First-principles data

DFT (r2SCAN) gives Sc4PbC2S (space group P-6m2) an electron occupation of the 3d subshell per scandium atom of 1.7, a DOS-weighted average of E − E_F over occupied Sc 3d states of -2.74 eV, an electron occupation of the 6s subshell per lead atom of 1.7, a DOS-weighted average of E − E_F over occupied Pb 6s states of -8.57 eV, an electron occupation of the 6p subshell per lead atom of 2.8 and a DOS-weighted average of E − E_F over occupied Pb 6p states of -2.18 eV.
DFT (r2SCAN) predicts that LaMgGa2Al2 (space group P-3m1) has an electron occupation of the 4p subshell per gallium atom of 2.4, a DOS-weighted average of E − E_F over occupied Ga 4p states of -2.93 eV, an electron occupation of the 3p subshell per aluminum atom of 2.1 and a DOS-weighted average of E − E_F over occupied Al 3p states of -3.41 eV.
DFT (r2SCAN) gives Ag5In4 (space group P-1) an electron occupation of the 4d subshell per silver atom of 9.8, a DOS-weighted average of E − E_F over occupied Ag 4d states of -5.15 eV, an electron occupation of the 5s subshell per indium atom of 1.3, a DOS-weighted average of E − E_F over occupied In 5s states of -5.63 eV, an electron occupation of the 5p subshell per indium atom of 2.3 and a DOS-weighted average of E − E_F over occupied In 5p states of -3.51 eV.
DFT (r2SCAN) gives AgAu12Al6 (space group R-3) an electron occupation of the 4d subshell per silver atom of 9.9, a DOS-weighted average of E − E_F over occupied Ag 4d states of -4.32 eV, an electron occupation of the 5d subshell per gold atom of 9.7, a DOS-weighted average of E − E_F over occupied Au 5d states of -5.08 eV, an electron occupation of the 3p subshell per aluminum atom of 2.4 and a DOS-weighted average of E − E_F over occupied Al 3p states of -4.45 eV.
DFT (r2SCAN) gives Ag6Au2Se3S (space group C2) an electron occupation of the 3p subshell per sulfur atom of 4.9 and an occupied S 3p band center relative to the valence band maximum of -3.46 eV.
DFT (r2SCAN) gives Ca4Ga3Sn (space group Pmm2) an electron occupation of the 5p subshell per tin atom of 3.7 and a DOS-weighted average of E − E_F over occupied Sn 5p states of -1.93 eV.
DFT (r2SCAN) predicts that BaIrSi2 (space group C2221) has an electron occupation of the 5p subshell per barium atom of 5.9, a DOS-weighted average of E − E_F over occupied Ba 5p states of -13.73 eV, an electron occupation of the 5d subshell per iridium atom of 8.2, a DOS-weighted average of E − E_F over occupied Ir 5d states of -3.33 eV, an electron occupation of the 3p subshell per silicon atom of 3.0 and a DOS-weighted average of E − E_F over occupied Si 3p states of -3.64 eV.
DFT (r2SCAN) predicts that Ag3Rh(PO4)2 (space group C2/m) has an electron occupation of the 2p subshell per oxygen atom of 5.0 and an occupied O 2p band center relative to the valence band maximum of -4.61 eV.
r²SCAN+U predicts that Sr3Ca5Mn7FeO24 (space group Cm) has an electron occupation of the 3d subshell per manganese atom of 4.8, a DOS-weighted average of E − E_F over occupied Mn 3d states of -4.26 eV, an electron occupation of the 3d subshell per iron atom of 5.6, a DOS-weighted average of E − E_F over occupied Fe 3d states of -5.81 eV, an electron occupation of the 2p subshell per oxygen atom of 5.1 and a DOS-weighted average of E − E_F over occupied O 2p states of -2.58 eV.
DFT (r2SCAN) predicts that Ca3Ru4Ge4 (space group I-43m) has an electron occupation of the 4d subshell per ruthenium atom of 7.6, a DOS-weighted average of E − E_F over occupied Ru 4d states of -2.33 eV, an electron occupation of the 4s subshell per germanium atom of 1.5, a DOS-weighted average of E − E_F over occupied Ge 4s states of -9.07 eV, an electron occupation of the 4p subshell per germanium atom of 3.1 and a DOS-weighted average of E − E_F over occupied Ge 4p states of -3.11 eV.
DFT (r2SCAN) gives SrNi2Cu3 (space group P6/mmm) an electron occupation of the 3d subshell per nickel atom of 9.1, a DOS-weighted average of E − E_F over occupied Ni 3d states of -1.16 eV, an electron occupation of the 3d subshell per copper atom of 9.8 and a DOS-weighted average of E − E_F over occupied Cu 3d states of -2.96 eV.
DFT (r2SCAN) predicts that Ta6MnFe (space group I4/mmm) has an electron occupation of the 5d subshell per tantalum atom of 4.0, a DOS-weighted average of E − E_F over occupied Ta 5d states of -2.18 eV, an electron occupation of the 3d subshell per manganese atom of 5.9, a DOS-weighted average of E − E_F over occupied Mn 3d states of -1.66 eV, an electron occupation of the 3d subshell per iron atom of 6.8 and a DOS-weighted average of E − E_F over occupied Fe 3d states of -2.07 eV.
r²SCAN+rVV10 predicts that In2SnTe (space group I-42d) has an electron occupation of the 5s subshell per indium atom of 1.2, an occupied In 5s band center relative to the valence band maximum of -5.53 eV, an electron occupation of the 5p subshell per indium atom of 1.8, an electron occupation of the 5s subshell per tin atom of 1.3, an occupied Sn 5s band center relative to the valence band maximum of -7.28 eV and an electron occupation of the 5p subshell per tin atom of 2.8.
DFT (r2SCAN) gives Sc2MgPd2 (space group Immm) an electron occupation of the 3d subshell per scandium atom of 1.8, a DOS-weighted average of E − E_F over occupied Sc 3d states of -1.96 eV, an electron occupation of the 4d subshell per palladium atom of 9.4 and a DOS-weighted average of E − E_F over occupied Pd 4d states of -3.73 eV.
DFT (r2SCAN) gives Mg14NbSb (space group Amm2) an electron occupation of the 4d subshell per niobium atom of 5.0, a DOS-weighted average of E − E_F over occupied Nb 4d states of -1.53 eV, an electron occupation of the 5s subshell per antimony atom of 1.8, a DOS-weighted average of E − E_F over occupied Sb 5s states of -10.06 eV, an electron occupation of the 5p subshell per antimony atom of 4.4 and a DOS-weighted average of E − E_F over occupied Sb 5p states of -3.64 eV.
r²SCAN+U+rVV10 predicts that MnIBr (space group P21/c) has an electron occupation of the 3d subshell per manganese atom of 5.2, an occupied Mn 3d band center relative to the valence band maximum of -3.71 eV, an electron occupation of the 5p subshell per iodine atom of 5.5, an occupied I 5p band center relative to the valence band maximum of -1.84 eV, an electron occupation of the 4p subshell per bromine atom of 5.6 and an occupied Br 4p band center relative to the valence band maximum of -2.62 eV.
r²SCAN+rVV10 predicts that La8As3P3N (space group R-3m) has an electron occupation of the 5d subshell per lanthanum atom of 1.9, a DOS-weighted average of E − E_F over occupied La 5d states of -2.50 eV, an electron occupation of the 4f subshell per lanthanum atom of 0.2, a DOS-weighted average of E − E_F over occupied La 4f states of -1.99 eV, an electron occupation of the 4s subshell per arsenic atom of 1.5 and a DOS-weighted average of E − E_F over occupied As 4s states of -10.24 eV.
r²SCAN+rVV10 gives C12H14N2O2S4 (space group P21/c) an electron occupation of the 2p subshell per carbon atom of 2.7, an occupied C 2p band center relative to the valence band maximum of -5.34 eV, an electron occupation of the 1s subshell per hydrogen atom of 0.7, an occupied H 1s band center relative to the valence band maximum of -5.08 eV, an electron occupation of the 2p subshell per oxygen atom of 4.6 and an occupied O 2p band center relative to the valence band maximum of -3.88 eV.
DFT (r2SCAN) predicts that TiZn2Sn (space group P4/mmm) has an electron occupation of the 5p subshell per tin atom of 3.5 and a DOS-weighted average of E − E_F over occupied Sn 5p states of -4.10 eV.
DFT (r2SCAN) gives Ba8RhPd2Ag (space group P2/m) an electron occupation of the 5p subshell per barium atom of 6.0, a DOS-weighted average of E − E_F over occupied Ba 5p states of -14.22 eV, an electron occupation of the 4d subshell per rhodium atom of 9.1, a DOS-weighted average of E − E_F over occupied Rh 4d states of -1.70 eV, an electron occupation of the 4d subshell per palladium atom of 9.7 and a DOS-weighted average of E − E_F over occupied Pd 4d states of -2.80 eV.
r²SCAN+rVV10 gives RbHgICl2 (space group Pmmn) an electron occupation of the 3p subshell per chlorine atom of 5.7 and an occupied Cl 3p band center relative to the valence band maximum of -1.62 eV.
DFT (r2SCAN) predicts that rock-salt germanium monoselenide (space group Fm-3m) has an electron occupation of the 4s subshell per germanium atom of 1.9, a DOS-weighted average of E − E_F over occupied Ge 4s states of -7.79 eV, an electron occupation of the 4p subshell per germanium atom of 1.9, an electron occupation of the 4p subshell per selenium atom of 4.3 and a DOS-weighted average of E − E_F over occupied Se 4p states of -3.96 eV.
r²SCAN+U predicts that TlPuO3(SeO3) (space group P1) has an electron occupation of the 5f subshell per plutonium atom of 4.8, an occupied Pu 5f band center relative to the valence band maximum of -2.03 eV, an electron occupation of the 4p subshell per selenium atom of 2.1, an occupied Se 4p band center relative to the valence band maximum of -4.79 eV, an electron occupation of the 2p subshell per oxygen atom of 4.5 and an occupied O 2p band center relative to the valence band maximum of -2.61 eV.
r²SCAN+U gives AgPbPuCl6 (space group P42nm) an electron occupation of the 5f subshell per plutonium atom of 5.2, an occupied Pu 5f band center relative to the valence band maximum of -0.48 eV, an electron occupation of the 3p subshell per chlorine atom of 5.4 and an occupied Cl 3p band center relative to the valence band maximum of -2.70 eV.
DFT (r2SCAN) gives YMg4Pt5 (space group P4/mmm) an electron occupation of the 4d subshell per yttrium atom of 2.2, a DOS-weighted average of E − E_F over occupied Y 4d states of -3.28 eV, an electron occupation of the 5d subshell per platinum atom of 9.3 and a DOS-weighted average of E − E_F over occupied Pt 5d states of -3.31 eV.
DFT (r2SCAN) gives Ti2MoGe (space group P4/mmm) an electron occupation of the 3d subshell per titanium atom of 2.9, a DOS-weighted average of E − E_F over occupied Ti 3d states of -1.97 eV, an electron occupation of the 4d subshell per molybdenum atom of 5.5, a DOS-weighted average of E − E_F over occupied Mo 4d states of -2.11 eV, an electron occupation of the 4s subshell per germanium atom of 1.3 and a DOS-weighted average of E − E_F over occupied Ge 4s states of -9.69 eV.
r²SCAN+rVV10 gives C32H26N2O4 (space group P-1) an electron occupation of the 2p subshell per carbon atom of 2.7, an occupied C 2p band center relative to the valence band maximum of -5.34 eV, an electron occupation of the 1s subshell per hydrogen atom of 0.7, an occupied H 1s band center relative to the valence band maximum of -5.46 eV, an electron occupation of the 2p subshell per oxygen atom of 4.6 and an occupied O 2p band center relative to the valence band maximum of -3.65 eV.
r²SCAN+rVV10 predicts that CH3NH3SnI3 (space group Pm) has an electron occupation of the 2p subshell per nitrogen atom of 3.6, an occupied N 2p band center relative to the valence band maximum of -10.38 eV, an electron occupation of the 1s subshell per hydrogen atom of 0.5, an occupied H 1s band center relative to the valence band maximum of -8.23 eV, an electron occupation of the 5s subshell per tin atom of 1.9 and an occupied Sn 5s band center relative to the valence band maximum of -6.59 eV.
DFT (r2SCAN) gives Fe2VS4 (space group P-1) an electron occupation of the 3d subshell per iron atom of 6.2, a DOS-weighted average of E − E_F over occupied Fe 3d states of -4.07 eV, an electron occupation of the 3d subshell per vanadium atom of 3.7, a DOS-weighted average of E − E_F over occupied V 3d states of -2.09 eV, an electron occupation of the 3p subshell per sulfur atom of 4.8 and a DOS-weighted average of E − E_F over occupied S 3p states of -3.84 eV.
DFT (r2SCAN) gives La3Zn3Ge2 (space group Cmcm) an electron occupation of the 4s subshell per germanium atom of 1.5, a DOS-weighted average of E − E_F over occupied Ge 4s states of -8.40 eV, an electron occupation of the 4p subshell per germanium atom of 3.4 and a DOS-weighted average of E − E_F over occupied Ge 4p states of -2.14 eV.
DFT (r2SCAN) predicts that La2RhGa10 (space group I4/mmm) has an electron occupation of the 5d subshell per lanthanum atom of 2.1, a DOS-weighted average of E − E_F over occupied La 5d states of -2.70 eV, an electron occupation of the 4f subshell per lanthanum atom of 0.2, a DOS-weighted average of E − E_F over occupied La 4f states of -1.36 eV, an electron occupation of the 4d subshell per rhodium atom of 8.4 and a DOS-weighted average of E − E_F over occupied Rh 4d states of -2.68 eV.
DFT (r2SCAN) predicts that Y3Ir2Ga9 (space group Immm) has an electron occupation of the 4p subshell per gallium atom of 2.2 and a DOS-weighted average of E − E_F over occupied Ga 4p states of -3.94 eV.